Calculated properties

monoclinic Ti4V2Ga2Ge4C3 (space group C2/c, no. 15) was studied in PBEsol, where its volume equals 13.7 Å³ per atom. Within r2SCAN, the monoclinic Cs3La8Ge7Se9(1 1 1) surface (space group Cm, no. 8) is found to have a surface energy of 0.37 J/m². Within r2SCAN+rVV10, triclinic thallium yttrium uranium chloride (Tl4Y7UCl28) (space group P1, no. 1) (gap: HSE06, wavelength: 589, thickness: 500) is found to have a calculated Kane energy of the transition across the least direct gap of 0.00 eV. Within r2SCAN, gamma′-Co4N is found to have a net moment of 1.37 μB per atom.